1. TlCdAsTe3 [R3m]: r²SCAN formation energy -0.22 eV atom⁻¹
2. Pt3Ga [P4/mbm]: r²SCAN net magnetization 0.00 μB per atom